Computed values

monoclinic NbO$_{4}$Y in P2/c, No. 13, tungsten at the niobium position (W$_\text{Nb}$), 1 in every 4 substituted | DFT-r2SCAN | M$_{tot}$ per cell: 1 μ_B | largest single-site spin moment (m$_{max}$): 0.723 μ_B
K2TaNbO6 in P4/mmm, W substituting for Nb, 1 in 4 | DFT-PBE (remark: doubtful) | M$_{tot}$ per cell: 0.234 μ_B | largest single-site spin moment (m$_{max}$): 0.028 μ_B